{"compound": "cubic AcTe (actinium telluride)", "space_group": "Pm-3m", "method": "GGA-PBE", "crystallographic density Dx [g/cm^3]": 8.73, "energy relative to competing phases [meV per atom]": 99, "E_coh [eV atom⁻¹]": 4.44, "electronic DOS g(EF) [per eV per atom]": 0.81}
{"compound": "orthorhombic LuNiSn intermetallic", "space_group": "Pnma", "method": "GGA-PBE", "crystallographic density Dx [g/cm^3]": 9.93, "energy relative to competing phases [meV per atom]": -57, "E_coh [eV atom⁻¹]": 4.66, "electronic DOS g(EF) [per eV per atom]": 0.50}
{"compound": "TbAu3Cd3", "space_group": "Fmm2", "method": "r²SCAN", "crystallographic density Dx [g/cm^3]": 12.70, "energy relative to competing phases [meV per atom]": 43, "electronic DOS g(EF) [per eV per atom]": 0.39}
{"compound": "rhombohedral AgScSe2 (silver scandium selenide)", "space_group": "R3m", "method": "r2SCAN+rVV10", "crystallographic density Dx [g/cm^3]": 5.51, "energy relative to competing phases [meV per atom]": 25, "E_coh [eV atom⁻¹]": 4.46, "measured": "AgScSe2 (orthorhombic, AgErSe2 type, P212121): density = 5.33 g/cm³ (X-ray density)"}
{"compound": "orthorhombic CsKPtAs2 (cesium potassium platinum arsenide)", "space_group": "Cmcm", "method": "r²SCAN", "crystallographic density Dx [g/cm^3]": 5.62, "energy relative to competing phases [meV per atom]": -19, "E_coh [eV atom⁻¹]": 3.25}
{"compound": "triclinic CdFe(CO3)2", "space_group": "P-1", "method": "r2SCAN+U", "crystallographic density Dx [g/cm^3]": 4.51, "energy relative to competing phases [meV per atom]": -1}
{"compound": "triclinic Sr3Ga4O9 (strontium gallium oxide)", "space_group": "P-1", "method": "r²SCAN", "crystallographic density Dx [g/cm^3]": 4.70, "energy relative to competing phases [meV per atom]": -9, "E_coh [eV atom⁻¹]": 5.19}
{"compound": "monoclinic Sc3BC4", "space_group": "C2/m", "system": "without spin polarization", "method": "r²SCAN", "crystallographic density Dx [g/cm^3]": 3.84, "E_coh [eV atom⁻¹]": 6.37, "electronic DOS g(EF) [per eV per atom]": 0.19}
{"compound": "rocksalt silver(I) iodide", "method": "r2SCAN+rVV10", "crystallographic density Dx [g/cm^3]": 6.97, "energy relative to competing phases [meV per atom]": 13, "E_coh [eV atom⁻¹]": 2.57, "measured": "AgI (iodyrite, P63mc): density = 5.68 g/cm³; AgI (phase not stated): cohesive energy = 453.23 kJ/mol (enthalpy of atomisation at 298.15 K)"}
{"compound": "monoclinic Li2AlRhO4 (lithium aluminum rhodium oxide)", "space_group": "C2/m", "method": "r²SCAN", "crystallographic density Dx [g/cm^3]": 4.95, "energy relative to competing phases [meV per atom]": 7, "E_coh [eV atom⁻¹]": 5.13}
{"compound": "orthorhombic K5Th2F13 (potassium thorium fluoride)", "space_group": "Amm2", "method": "r²SCAN", "crystallographic density Dx [g/cm^3]": 4.62, "energy relative to competing phases [meV per atom]": 16, "E_coh [eV atom⁻¹]": 5.16}
{"compound": "cubic NpIr2 intermetallic", "space_group": "Fd-3m", "method": "r²SCAN", "crystallographic density Dx [g/cm^3]": 19.04, "energy relative to competing phases [meV per atom]": -106, "E_coh [eV atom⁻¹]": 6.92, "electronic DOS g(EF) [per eV per atom]": 1.17}
{"compound": "cubic ThOs2Sn intermetallic", "space_group": "Fm-3m", "method": "r²SCAN", "crystallographic density Dx [g/cm^3]": 15.30, "energy relative to competing phases [meV per atom]": 509, "E_coh [eV atom⁻¹]": 6.24}
{"compound": "tetragonal RuAuCd2H2 (ruthenium gold cadmium hydride)", "space_group": "P4/mmm", "method": "r²SCAN", "crystallographic density Dx [g/cm^3]": 11.32, "energy relative to competing phases [meV per atom]": 123, "E_coh [eV atom⁻¹]": 2.73, "electronic DOS g(EF) [per eV per atom]": 0.29}
{"compound": "rhombohedral thallium cadmium fluoride", "space_group": "R3m", "method": "r²SCAN", "crystallographic density Dx [g/cm^3]": 7.21, "energy relative to competing phases [meV per atom]": 5, "E_coh [eV atom⁻¹]": 3.41, "measured": "TlCdF3 (perovskite (cubic), Pm-3m): density = 7.309 g/cm³ (298 K, X-ray)"}
{"compound": "rhombohedral Ba6V2W2O17 (barium vanadium tungsten oxide)", "space_group": "R-3m", "method": "r²SCAN", "crystallographic density Dx [g/cm^3]": 6.41, "energy relative to competing phases [meV per atom]": 1, "E_coh [eV atom⁻¹]": 6.19}
{"compound": "tetragonal BaMnFeAs2 (barium manganese iron arsenide)", "space_group": "I-4m2", "method": "r²SCAN", "crystallographic density Dx [g/cm^3]": 5.90, "energy relative to competing phases [meV per atom]": 52, "E_coh [eV atom⁻¹]": 3.92, "electronic DOS g(EF) [per eV per atom]": 0.43}
{"compound": "Y6NiCd2", "space_group": "Immm", "method": "r²SCAN", "crystallographic density Dx [g/cm^3]": 5.48, "energy relative to competing phases [meV per atom]": 54, "E_coh [eV atom⁻¹]": 3.74, "electronic DOS g(EF) [per eV per atom]": 1.05}
{"compound": "hexagonal GdGa2 intermetallic", "space_group": "P6/mmm", "method": "r²SCAN", "crystallographic density Dx [g/cm^3]": 7.72, "energy relative to competing phases [meV per atom]": -81, "E_coh [eV atom⁻¹]": 3.98, "electronic DOS g(EF) [per eV per atom]": 0.36}
{"compound": "triclinic NiAl2CrO6 (nickel aluminum chromium oxide)", "space_group": "P1", "method": "r2SCAN+U", "crystallographic density Dx [g/cm^3]": 4.79, "energy relative to competing phases [meV per atom]": 59}
{"compound": "cubic LiWS2 (lithium tungsten sulfide)", "space_group": "F-43m", "method": "r²SCAN", "crystallographic density Dx [g/cm^3]": 7.01, "energy relative to competing phases [meV per atom]": 113, "E_coh [eV atom⁻¹]": 4.83}
{"compound": "Zr3Cu4Cd", "space_group": "P4/mmm", "method": "r²SCAN", "crystallographic density Dx [g/cm^3]": 7.90, "E_coh [eV atom⁻¹]": 4.31, "electronic DOS g(EF) [per eV per atom]": 0.625}
{"compound": "rhombohedral Rb2Mg(CO3)2", "space_group": "R-3m", "method": "r2SCAN+rVV10", "crystallographic density Dx [g/cm^3]": 3.72, "energy relative to competing phases [meV per atom]": 6, "E_coh [eV atom⁻¹]": 5.35}
{"compound": "hexagonal CeNi2Al3 intermetallic", "space_group": "P6/mmm", "method": "GGA-PBE", "crystallographic density Dx [g/cm^3]": 5.73, "energy relative to competing phases [meV per atom]": -14, "E_coh [eV atom⁻¹]": 4.63, "electronic DOS g(EF) [per eV per atom]": 0.88}
{"compound": "monoclinic Cs4Cd2TeSe3", "space_group": "Cm", "method": "r2SCAN+rVV10", "crystallographic density Dx [g/cm^3]": 4.71, "energy relative to competing phases [meV per atom]": 6, "E_coh [eV atom⁻¹]": 2.83}
{"compound": "tetragonal LaUO4 (lanthanum uranium oxide)", "space_group": "I41/amd", "method": "r²SCAN", "crystallographic density Dx [g/cm^3]": 8.83, "energy relative to competing phases [meV per atom]": 70, "E_coh [eV atom⁻¹]": 7.14}
{"compound": "monoclinic La2NiPdO6 (lanthanum nickel palladium oxide)", "space_group": "P21/c", "method": "r²SCAN", "crystallographic density Dx [g/cm^3]": 7.32, "E_coh [eV atom⁻¹]": 5.72}
{"compound": "hexagonal Gd2ScH3S3", "space_group": "P-6m2", "method": "r²SCAN", "crystallographic density Dx [g/cm^3]": 5.77, "E_coh [eV atom⁻¹]": 4.74}
{"compound": "tetragonal Nb5Au2Si (niobium gold silicide)", "space_group": "I4/mcm", "method": "GGA-PBE", "crystallographic density Dx [g/cm^3]": 10.56, "energy relative to competing phases [meV per atom]": 44, "E_coh [eV atom⁻¹]": 5.99, "electronic DOS g(EF) [per eV per atom]": 0.95}
{"compound": "orthorhombic CsMn2Sb2 (cesium manganese antimonide)", "space_group": "Pmmn", "method": "r²SCAN", "crystallographic density Dx [g/cm^3]": 5.01, "energy relative to competing phases [meV per atom]": -3, "E_coh [eV atom⁻¹]": 2.86, "electronic DOS g(EF) [per eV per atom]": 0.20}
{"compound": "rhombohedral SrHf(BO3)2", "space_group": "R-3", "method": "r2SCAN+U", "crystallographic density Dx [g/cm^3]": 5.25, "energy relative to competing phases [meV per atom]": -19}
{"compound": "LaPI6", "space_group": "R3", "system": "no spin", "method": "r2SCAN+rVV10", "crystallographic density Dx [g/cm^3]": 4.73, "E_coh [eV atom⁻¹]": 2.89}